[r²SCAN] BiAlRhO6 [P-31c]: bulk modulus B = 145 GPa
[r²SCAN] Ti6RhGe2 [P-62m]: mean Ti Bader volume = 12.3 Å3, mean Rh Bader volume = 24.8 Å3, mean Ge Bader volume = 23.9 Å3
[r²SCAN] LaCoC2 [Cc]: La 5d electron count per atom (filled states) = 1.9, band center ε_5d − EF of occupied La states = -3.67 eV, La 4f electron count per atom (filled states) = 0.2, band center ε_4f − EF of occupied La states = -2.18 eV, Co 3d electron count per atom (filled states) = 7.8, band center ε_3d − EF of occupied Co states = -1.65 eV
[r²SCAN] HfNiSi [Pnma]: elastic stiffness constant C44 = 130 GPa, elastic stiffness constant C55 = 120 GPa, elastic stiffness constant C66 = 138 GPa